DFT results

PBEsol+DMFT predicts that Pd substituting for Pt in RhPt2ZnO6 [Cmmm] (1 in 6) has a largest local d moment surviving at long times in the paramagnet of 0.300 Bohr magnetons and a largest instantaneous d-shell moment m_inst of 1.276 Bohr magnetons. PBEsol+DMFT gives LaMn4Al8 [I4/mmm] (remark: not the ground state) a largest local d moment surviving at long times in the paramagnet of 1.926 Bohr magnetons and a largest instantaneous d-shell moment m_inst of 2.619 Bohr magnetons. PBEsol+DMFT gives V2Pd [No. 129] a largest local d moment surviving at long times in the paramagnet of 0.296 Bohr magnetons and a largest instantaneous d-shell moment m_inst of 1.956 Bohr magnetons. PBEsol+DMFT gives Cr4SbSe8 [No. 166] a largest local d moment surviving at long times in the paramagnet of 3.354 Bohr magnetons and a largest instantaneous d-shell moment m_inst of 3.575 Bohr magnetons. PBEsol+DMFT gives Cu2Cr3SbSe8 [No. 166] a largest local d moment surviving at long times in the paramagnet of 3.224 Bohr magnetons and a largest instantaneous d-shell moment m_inst of 3.448 Bohr magnetons. PBEsol+DMFT predicts that N incorporated on the O sublattice (N_O) in CaRh3O4 [No. 223] (substituted fraction x = 1/16) has a largest local d moment surviving at long times in the paramagnet of 0.237 Bohr magnetons and a largest instantaneous d-shell moment m_inst of 1.318 Bohr magnetons. PBEsol+DMFT predicts that L12 VIr3 has a largest local d moment surviving at long times in the paramagnet of 0.141 Bohr magnetons and a largest instantaneous d-shell moment m_inst of 1.818 Bohr magnetons. PBEsol+DMFT gives Rb2CuF5 [No. 123] a largest local d moment surviving at long times in the paramagnet of 1.788 Bohr magnetons and a largest instantaneous d-shell moment m_inst of 1.837 Bohr magnetons. PBEsol+DMFT gives the (1 0 0) Fe5Ga surface [No. 65] (5.9-Å-thick slab) a largest local d moment surviving at long times in the paramagnet of 2.404 Bohr magnetons and a largest instantaneous d-shell moment m_inst of 2.681 Bohr magnetons. PBEsol+DMFT predicts that a neutral vanadium-on-Pt antisite (site 1 of 2) in VWPt6 [No. 187] (cell size N_atoms = 24) has a largest local d moment surviving at long times in the paramagnet of 0.642 Bohr magnetons and a largest instantaneous d-shell moment m_inst of 2.010 Bohr magnetons. PBEsol+DMFT predicts that TiPd7Cu4 [No. 164] has a largest local d moment surviving at long times in the paramagnet of 0.180 Bohr magnetons, a largest instantaneous d-shell moment m_inst of 1.570 Bohr magnetons and a quasiparticle mass renormalization of 1.076. PBEsol+DMFT predicts that a neutral vacant Pt site (Va_Pt) (next to 8 Pt and 4 Sb) in CrPt6Sb [No. 123] (cell size N_atoms = 32) has a largest local d moment surviving at long times in the paramagnet of 3.947 Bohr magnetons and a largest instantaneous d-shell moment m_inst of 4.098 Bohr magnetons.